Calculated properties

Compound  Space group  Case  Theory  Remark  Net magnetic moment [μB/atom]  experiment
BaSrFe$_{2}$O$_{6}$  P4/mmm  ↑↑↓ spin order  SCAN+rVV10  doubtful  0.28  -
MnRhZn$_{6}$  Fm$\bar{3}$m  -  WC  -  0.31  -
KMoBr6  R-3m  -  HSE06 hybrid DFT  doubtful: it relaxed to a cell whose proportions differ from the given one's by over 8%  0.12  -
Cs$_{2}$NaFeI$_{6}$  P$\bar{3}$m1  -  HSE06 hybrid DFT  -  0.50  -
ScMn$_{3}$Pt$_{12}$  P4/mmm  -  DFT (PBEsol)  -  0.76  -
CuMoFe$_{2}$Pt$_{4}$  P4/mmm  +0.75% biaxial strain parallel to (001)  TM  -  0.87  -
ScNiCr$_{2}$O$_{6}$  R3  ε_[11$\bar{2}$0] = -3.6%, uniaxial  HSE06 hybrid DFT  -  0.30  -
Li$_{2}$MoF$_{6}$  P312  -1.5% biaxial strain parallel to (0001)  WC  -  0.22  -
Sr3TiFe2O9  P4/mmm  +1.6% uniaxial strain along [110], other dimensions held  TASK  -  0.53  -
Co  Fm-3m  -2% uniaxial strain along [001]  WC  -  1.62  unstrained Co (fcc, Fm-3m): saturation moment per atom 1.7 μB (bulk phase value)
Sr$_{2}$Fe$_{2}$BiPN  Cm  -  DFT (PBEsol)  -  0.02  -
Co2Ag2Cu3  Cm  -  DFT (PBEsol)  -  0.45  -
CaAg$_{2}$CuF$_{8}$  I$\bar{4}$  -  DFT-LDA  -  0.00  -
CuCrO$_{4}$  Cmcm  +1.6% strain along [100], no Poisson relaxation  HSE06 hybrid DFT  -  0.17  -
AlB2-type CrB2  P6/mmm  +2% biaxial strain in the (0001) plane, other dimensions held  AM05  -  0.10  -
Mn$_{2}$MoS$_{2}$Se$_{4}$  P3m1  -  HSEsol  -  0.67  -